A Cl atom (in Cl3Ti; bonded to Ti) of the adsorbed product of the step TiCl4 → TiCl3* + Cl* on bare (111)-oriented aluminum surface (at a coverage of 0.91/nm²) was studied in PBEsol ΔSCF on r2SCAN+rVV10 geometries (remark: not checked against measurements; the product may have lower forms), where its Cl 2p3/2 BE shift (after adding the work function of the surface without adsorbates, reference: Cl attached to Ti in TiCl4 vapor) equals -3.47 eV.
A Cl atom (in Cl4Ta; bonded to Ta) of the adsorbed product of the step TaCl5 → TaCl4* + Cl* on bare Ru(0001) (coverage 0.99 per nm²) was studied in r2SCAN ΔSCF on r2SCAN+rVV10 geometries (remark: not checked against measurements; the product may have lower forms), where its ΔEB(Cl 2p3/2) + Φ(adsorbate-free surface), relative to the average over 5 Cl bonded to Ta in gaseous TaCl5 equals -2.43 eV, its initial-state part of the Cl 2p3/2 shift (relative to Cl bonded to Ta in gaseous TaCl5, a mean over 5 such atoms, after adding the adsorbate-free surface's work function) equals -0.41 eV and its final-state (screening) part of the Cl 2p3/2 shift (relative to Cl bonded to Ta in gaseous TaCl5, a mean over 5 such atoms, after adding the adsorbate-free surface's work function) equals -2.02 eV.
Within HSE06 ΔSCF on r2SCAN+rVV10 geometries, a Cl atom (in CH3AlCl; bonded to Al, and to Zr of the surface) of the adsorbed product of the step O-H* + AlMe2Cl → O-AlMeCl* + CH4 on ZrO2(-111) (monoclinic, hydroxylated, bridging OH at 4.5 nm⁻²) (at a coverage of 0.75/nm²) (remark: not checked against measurements; the product may have lower forms) is found to have a Cl 2p3/2 BE shift from gas-phase Al(CH3)2Cl Cl bonded to Al of -1.32 eV.
Within r2SCAN ΔSCF on r2SCAN+rVV10 geometries, a Cl atom (in ClH2Si; bonded to Si; accepting an H bond from O) of reacted SiH2Cl2 (split into ClH3OSi (with OH from the slab, with no bond to the surface) and Cl (on Al)) on hydroxylated α-Al2O3(0001) surface with 5.1 terminal and 5.1 bridging OH groups per nm² (at a coverage of 0.73/nm²) (remark: not checked against measurements; other products may be lower) is found to have a ΔBE(Cl 2p3/2) vs. Cl bonded to Si in SiH2Cl2(g) of -1.19 eV, a Cl 2p3/2 CLS in the initial-state approximation, relative to Cl bonded to Si in isolated SiH2Cl2 molecules of -0.33 eV and a Cl 2p3/2 core-level shift minus its initial-state part, relative to Cl bonded to Si in gas-phase SiH2Cl2 of -0.86 eV.